Compound & Space group & System & Theory & Remark & Result \\
\hline
clean (110)-oriented RuAl surface & - & Co atom (bonded to 7 C, and to 2 Al of the surface) of intact adsorbed CoCp(CO)2, coverage 1.00 per nm² & r2SCAN ΔSCF on r2SCAN+rVV10 geometries & its lab check passed, but had no case like this; its calibration, in a metal, may not carry over; less sure for a transition metal in a compound & BE(Co 2p3/2) relative to the Fermi edge with single-line experimental calibration 779.02 eV \\
amorphous InGaZnO4 surface with OH at an areal density of 6.9 nm⁻² & - & surface O atom (bonded to Ga and In; accepting an H bond from N; 1.2 Å below the adsorbate-free surface's top heavy atom) beside reacted Sn(NMe2)4 (turned into C8H25N4Sn (with H from the slab, on Ga and O)), coverage 0.86 per nm² & HSE06 ΔSCF on r2SCAN+rVV10 geometries & its lab check passed, but had no case like this; one small patch, and a learned potential made the glass; the surface is metastable, as it has a lower form; other products may be lower & oxygen 1s ionisation energy referred to the adsorbate-free surface's vacuum level after calibration against a single measured line 534.62 eV; O 1s core-level shift with respect to the substrate line 0.08 eV \\
loss of F⁻ from gaseous RuFCl⁻ to give RuCl & - & - & ωB97M-V//ωB97X-D3(BJ) & not checked against measurements & reaction energy for dissociation at 0 K 3.75 eV \\
one P atom filling a single Ta vacancy 4.0 Å beneath the Al-terminated (110) facet of Al3Ta & - & P relaxes off the site & rev-vdW-DF2 & - & perpendicular height of phosphorus measured from the outermost atoms of the clean surface -2.51 Å; off-site relaxation distance of phosphorus 1.46 Å; nearest P–Al separation 2.45 Å; nearest P–Ta separation 2.89 Å; partial charge on P from Bader analysis -1.74 e; largest atomic displacement in the host lattice 0.99 Å \\
Ba3Sn5 & Cmcm & r2SCAN structure, axes b < a < c & HSE06 & - & vF (Fermi-surface average) 4.13 ×10⁵ m/s \\
wurtzite Al0.67Sc0.33N with 6.25% Zn on the cation sublattice compensated by V_N on 2.08% of N sites & - & stress-free, one quasi-random Al29Sc16Zn3N47 cell, single domain & PBEsol & not checked against measurements & stiffness tensor element c11 272 GPa; stiffness tensor element c12 138 GPa; stiffness tensor element c13 123 GPa; stiffness tensor element c33 175 GPa; stiffness tensor element c44 85 GPa \\
reaction Me-amd* → CH3NC(CH3)NCH2* + H* on Ru/Si-terminated CsCl-type RuSi(110) & - & Me-amd: N,N'-dimethylacetamidinate & harmonic transition-state theory on optB88-vdW//rev-vdW-DF2 & the same calculation in rev-vdW-DF2 missed its lab check on barriers & log10(kf/s⁻¹) at 200 °C 2.4; log10(kf/s⁻¹) at 300 °C 4.3; log10(kf/s⁻¹) at 400 °C 5.6; base-10 logarithm of the per-site reverse rate constant in s⁻¹ at 300 °C and unit coverages 6.2 \\
SiH3SiH2 on F-precovered Ir(111) (13.6 F/nm²) & - & 1.03 nm² cell & rev-vdW-DF2 & this method missed its lab check on clean surfaces & formation energy referenced to gas-phase SiH4 and H2 -2.19 eV \\